At the DFT-r2SCAN level, BaGeF6 [R-3] shows a m$_{h}$* (ab plane) of 4.6 m_0 and a c-axis hole effective mass of 13 m_0.
At the r²SCAN+rVV10 level, Bi$_{2}$Sr$_{6}$AsP [P2$_{1}$/c, No. 14] shows a hole effective mass at 7° from the c* axis of 0.62 m_0, a hole eff. mass (b direction) of 1.3 m_0 and a hole band mass in a direction inclined at 7° to [100] of 2.4 m_0.
According to r²SCAN+rVV10, NaH$_{2}$I [Pmmn, No. 59] has a hole effective mass along a of 0.59 m_0 and a hole eff. mass (b direction) of 2.1 m_0.
At the r²SCAN+rVV10 level, W$_{3}$Te$_{4}$Se$_{2}$ [P3m1, No. 156] shows a m$_{h}$* (ab plane) of 0.52 m_0.